Calculated properties

Q: What does r2SCAN+rVV10 give for an isolated sheet of rhombohedral Bi2PbPo4 (R-3m, #166) (1-layer)?
A: The EA is 4.33 eV.

Task: estimate the HSE result for SrPd4Si2 (P42/mnm) (remark: doubtful: it includes the strain energy of another functional's geometry).
Answer: formation energy per atom -0.80 eV/atom

Q: What does r²SCAN give for a neutral missing P atom (v_P) (next to 1 Al and 3 In) in orthorhombic AlIn2P3 (C222, #21) (24 atoms/cell)?
A: The average nearest-neighbor outward relaxation at the defect site is -0.114 Å and the maximum atomic displacement in the host lattice is 0.518 Å.

Task: estimate the MS-PBEl result for a Cd-for-In substitution (Cd_In) (site 1 of 2) in orthorhombic AlAs6GaIn4 (C222, #21) (sublattice concentration 1/8) (remark: doubtful: it includes the strain energy of another functional's geometry).
Answer: substitution energy 0.81 eV

Q: What does MACE-MPA-0 (machine-learned potential) give for a neutral Pt antisite on the Ta site (Pt_Ta) in orthorhombic PdPtRuTa (Pmmm, #47) (32-atom host supercell, chemical potentials taken from the elemental phases)?
A: The formation energy E_f is 2.27 eV.

Q: What does r²SCAN give for a F-for-B substitution (F_B) in AlB2-type scandium diboride (sublattice concentration 1/16)?
A: The a-axis length is 3.167 Å, the unit-cell parameter c is 3.607 Å, the avg. dopant–NN distance (3 neighbors) is 2.097 Å and the relative variation of the volume per atom is 3.890 %.

Q: What does r²SCAN give for a (11-20)-oriented surface of rhombohedral CaHSbZn (R3m, #160) (4.3 Å thin film)?
A: The E_vac − E_VBM is 4.62 eV.

Q: What does r²SCAN give for the (010) surface of Sc6SiSe5 (C2/m) (11.5 Å film)?
A: The D(E) averaged from about 0.2 eV below to about 0.2 eV above EF is 0.584 states/eV per atom.

Task: estimate the HISS result for a (100)-oriented surface of cubic HfSeTe (F-43m, #216) (9.7 Å thin film).
Answer: E_vac − E_VBM 5.50 eV

Task: estimate the optB88-vdW result for a (110)-oriented surface of orthorhombic S4SnZr (Imma, #74) (5.1 Å thin film).
Answer: E_vac − E_VBM 5.92 eV

Q: What does HSE06+D3 give for a Cl-for-F substitution (Cl_F) (site 1 of 3) in monoclinic Au2F8Mg (C2/m, #12) (sublattice concentration 1/24) (remark: doubtful: two programs disagree under rVV10)?
A: The theoretical widest band gap in the vicinity of the Fermi level is 3.231 eV and the theoretical energy gap between occupied and unoccupied states is 3.231 eV.

Q: What does DFT-LDA give for trigonal AlNi4ZnZr2 (P-3m1, #164) (remark: doubtful: it includes the strain energy of another functional's geometry)?
A: The formation energy per atom is -0.55 eV/atom.

Task: estimate the r²SCAN result for CdCu5As2S6Se2 (P1) (middle pair).
Answer: D(E) averaged from about 0.4 eV below to about 0.4 eV above EF 0.291 states/eV per atom and E_int of the pair (< 0 for attraction) -0.073 eV

Q: What does MACE-MPA-0 (machine-learned potential) give for CoPt2Cu2 (R3m)?
A: The B0 is 191 GPa.

Q: What does r²SCAN give for a neutral missing Sc atom (v_Sc) in rhombohedral ordered Sc0.4In0.4Ga0.2N (R-3m, #166) (30 atoms/cell) (remark: doubtful: the moment doesn't fit the electron count, so bands are partly filled on this k-mesh)?
A: The total spin moment per cell is 2.393 μB and the maximum local spin moment is 0.344 μB.

Q: What does BEEF-vdW give for the (110) surface of Au8Ga2Sb (C2/m) (3.7 Å film)?
A: The D(E) averaged from about 0.2 eV below to about 0.2 eV above EF is 0.326 states/eV per atom.

Task: estimate the GGA-PBEsol result for tetragonal MgP2Pb (I-42d, #122).
Answer: B0 53 GPa

Q: What does HSE give for a neutral Fe-on-Pt antisite (next to 6 Fe and 6 Ni) in Fe4Pt3Ni5 (Amm2) (24-atom cell, from the pure elements) (remark: doubtful: it includes the strain energy of another functional's geometry)?
A: The formation energy E_f is 1.03 eV.

Task: estimate the HISS result for Sn substituting for Al in Nb4AlC2 (Cmcm) (1 in 4).
Answer: D(E) averaged from about 0.4 eV below to about 0.4 eV above EF 0.317 states/eV per atom

Task: estimate the DFT-LDA result for a (100)-oriented surface of tetragonal As2BaMg2 (I4/mmm, #139) (17.2 Å thin film).
Answer: E_vac − E_VBM 4.04 eV

Q: What does HSE give for an Y-for-Sc substitution (Y_Sc) in orthorhombic Ga8RhSc2 (Cmmm, #65) (sublattice concentration 1/6)?
A: The D(E) averaged from about 0.4 eV below to about 0.4 eV above EF is 0.267 states/eV per atom.

Q: What does WC give for a (110)-oriented surface of tetragonal Pb4S5Sn (I4/m, #87) (13.1 Å thin film)?
A: The E_vac − E_VBM is 4.36 eV.

Task: estimate the HSE12s result for cubic AsCu3S4 (P-43m, #215) (remark: doubtful: the average over energy may be far from the value at the Fermi level itself, and can even change the other way).
Answer: D(E) averaged from about 0.4 eV below to about 0.4 eV above EF 0.073 states/eV per atom

Q: What does DFT-LDA give for a Te-for-Si substitution (Te_Si) in B20 ruthenium monosilicide (sublattice concentration 1/16) (remark: doubtful: it includes the strain energy of another functional's geometry)?
A: The substitution energy is 3.59 eV.

Task: estimate the DFT-LDA result for the (10-10) surface of CaSbF6 (R-3) (8.7 Å film) (remark: doubtful: the cells may differ in a second way, such as a distortion that only some of them made, so their differences needn't come from the stated change).
Answer: D(E) averaged from about 0.2 eV below to about 0.2 eV above EF 0.138 states/eV per atom

Q: What does r²SCAN give for a neutral Ag antisite on the Mg site (Ag_Mg) in trigonal AgCuIrMg3Y3 (P3, #143) (27 atoms/cell)?
A: The D(E) averaged from about 0.4 eV below to about 0.4 eV above EF is 0.706 states/eV per atom.

Task: estimate the HSE result for CsRb3Au4O4 (Imm2).
Answer: elastic Debye temperature θD 145.0 K

Task: estimate the HSE result for monoclinic ordered Li3Ta0.5Nb0.5O4 (Pm, #6).
Answer: electron band mass 0.87 m_e

Task: estimate the HSE result for a Fe-for-Co substitution (Fe_Co) in cubic CoHfInIr (F-43m, #216) (sublattice concentration 1/8).
Answer: D(E) averaged from about 0.4 eV below to about 0.4 eV above EF 0.251 states/eV per atom, near-EF spin polarization 78.77 %, total spin moment per cell 13 μB and maximum local spin moment 3.494 μB

Q: What does GGA-PBEsol give for the (10-10) surface of V4In2CN (P-3m1) (10.3 Å film)?
A: The electron work function is 3.79 eV.

Task: estimate the HSE result for Pd substituting for Cu in Au3Cu (Pm-3m) (1 in 8).
Answer: D(E) averaged from about 0.4 eV below to about 0.4 eV above EF 0.236 states/eV per atom

Task: estimate the HSE result for a neutral missing Co atom (v_Co) (12-fold site) in hexagonal Co6Si4Zr (P-6m2, #187) (33 atoms/cell).
Answer: D(E) averaged from about 0.4 eV below to about 0.4 eV above EF 0.253 states/eV per atom